DFT results

Calculations on Fe on Ge's site at the perfect screw dislocation in Ge [Fd-3m] (Burgers vector 1/2⟨110⟩, line along ⟨110⟩, core structure: glide set, reconstructed with a double period, one defect per 16.1 Å of line) with DFT (r2SCAN) (remark: this method missed its lab check in Si; the clean dislocation would itself be charged) yield a binding energy to the dislocation in charge state -1 (positive = attractive) of 0.77 eV.

Calculations on B substituting for Al at the Al core of a 30° Shockley partial in AlAs [F-43m] (Burgers vector 1/6⟨112⟩, line along ⟨110⟩, glide plane (111), core structure: glide set, with its core atoms paired along the line, one defect per 16.1 Å of line) with dielectric-dependent r2SCAN hybrid on r2SCAN geometries (remark: the same calculation in r2SCAN missed its lab check in Si) yield a binding energy to the dislocation in charge state 0 (positive = attractive) of 0.75 eV.